Simulation summary

| crystal | symmetry | functional | formation energy [eV/atom] |
|---|---|---|---|
| tetragonal Ga$_{4}$SiGeSe$_{2}$ | #82 | vdW-DF3-opt1 | -0.27 |